## low-density a-InGaZnO4 (ρ = 4.75 g/cm³), O atom (bonded to 2 In and 1 Ga; 2.99 Å from the defect) at an O vacancy (charge +2; the missing O was bonded to 1 In, 1 Ga and 1 Zn; nearest metals In at 2.4 Å, Zn at 2.5 Å, Ga at 3.0 Å, Ga at 3.4 Å and Zn at 3.8 Å)
LAK on r2SCAN geometries results
remark: such values missed their lab check; a learned potential made the glass; includes a lasting rearrangement of the glass
C_Q (e²qQ/h) of ¹⁷O: 4.59 MHz

## amorphous indium gallium oxide with an atomic In:Ga ratio of 1:2, O atom (bonded to 3 Ga at 1.88 to 1.94 Å), quenched, defect-free, sample ID 1
r²SCAN results
remark: such values missed their lab check; a learned potential made the glass
C_Q (e²qQ/h) of ¹⁷O: 6.46 MHz
electric field gradient asymmetry parameter: 0.22

## amorphous In-Ga oxide (In:Ga = 3:1), O atom (bonded to 3 In; 2.59 Å from the defect) at interstitial H (charge -1; as a hydroxyl; nearest metals In at 2.4 Å, In at 2.5 Å, In at 2.6 Å, Ga at 2.9 Å and In at 2.9 Å)
HSE06 on r2SCAN geometries results
remark: such values missed their lab check; a learned potential made the glass; it may ionize in a larger cell; metals trap two of the electrons, and in HSE06 such forms are almost never as stable as charge +1
C_Q (e²qQ/h) of ¹⁷O: 4.79 MHz

## amorphous 2:1:1 indium-gallium-zinc oxide, O atom (bonded to 1 Ga and 3 Zn; 3.82 Å from the defect) at an O vacancy holding two H (charge +2; as one H on metal and a hydroxyl; the missing O was bonded to 1 In, 1 Ga and 1 Zn; nearest metals Ga at 1.8 Å, Zn at 2.1 Å, In at 2.1 Å, Ga at 3.0 Å and Zn at 3.6 Å)
r²SCAN results
remark: such values missed their lab check; a learned potential made the glass; includes a lasting rearrangement of the glass
C_Q (e²qQ/h) of ¹⁷O: 3.46 MHz
electric field gradient asymmetry parameter: 0.42

## amorphous 1:1:2 indium-gallium-zinc oxide, O atom (bonded to 3 Ga; to 1 In and 3 Ga without the defect; 3.42 Å from the defect) at interstitial H (charge -1; as H on metal; nearest metals Zn at 1.7 Å, Zn at 1.7 Å, Ga at 2.5 Å, Zn at 3.0 Å and Ga at 3.2 Å)
LAK on r2SCAN geometries results
remark: such values missed their lab check; a learned potential made the glass; usually not the lowest form at this charge
C_Q (e²qQ/h) of ¹⁷O: -3.31 MHz

## amorphous 3:1:1 indium-gallium-zinc oxide, O atom (bonded to 2 In and 1 Ga; 3.83 Å from the defect) at interstitial H (charge -1; as a hydroxyl; nearest metals Ga at 2.5 Å, In at 2.7 Å, In at 3.0 Å, In at 3.0 Å and In at 3.3 Å)
LAK on r2SCAN geometries results
remark: such values missed their lab check; a learned potential made the glass; it may ionize in a larger cell; metals trap two of the electrons, and in HSE06 such forms are almost never as stable as charge +1; includes a lasting rearrangement of the glass
C_Q (e²qQ/h) of ¹⁷O: 3.29 MHz

## amorphous 3:2:1 indium-gallium-zinc oxide, O atom (bonded to 1 In, 1 Ga and 1 Zn at 1.85 to 2.16 Å) (the higher in coupling of 2 such), quenched, defect-free, sample ID 1
r²SCAN results
remark: such values missed their lab check; a learned potential made the glass
C_Q (e²qQ/h) of ¹⁷O: 5.82 MHz
electric field gradient asymmetry parameter: 0.53

## amorphous indium gallium oxide with an atomic In:Ga ratio of 1:1, O atom (bonded to 2 In and 1 Ga; to 1 In and 2 Ga without the defect; 3.39 Å from the defect) at interstitial H (charge -1; as a hydroxyl; nearest metals Ga at 2.4 Å, Ga at 2.4 Å, Ga at 2.6 Å, In at 2.9 Å and In at 3.1 Å)
LAK on r2SCAN geometries results
remark: such values missed their lab check; a learned potential made the glass; it may ionize in a larger cell; metals trap two of the electrons, and in HSE06 such forms are almost never as stable as charge +1; includes a lasting rearrangement of the glass
C_Q (e²qQ/h) of ¹⁷O: 4.05 MHz